First-principles data

Compound  Case  Functional  Remark  Isotropic HFCC for ¹³C [MHz]  Dipolar ¹³C hyperfine coupling constant T (A∥ = a_iso + 2T) [MHz]  Voronoi spin population of the atom [electrons]
diamond (C)  nearest-neighbor O_C–Mg_C pair, charge +1, spin 3/2, about Cs symmetry, nucleus: C with 3 C at 1.47 to 1.51 Å and 1 Mg at 1.87 Å, 3.27 Å from the atom with the most spin, mean of 2 alike  PBEsol on HSE06 geometries  the ground state is unsure  12.9  15.7  0.382
zinc-blende SiC  Si_i center, 3C polytype, charge +3, spin 1/2, about C3v symmetry, nucleus: C with 4 Si at 1.87 to 1.91 Å, 4.73 Å from the atom with the most spin, mean of 3 alike  PBEsol on HSE06 geometries  the cell is far too small for this state  22.0  0.04  0.004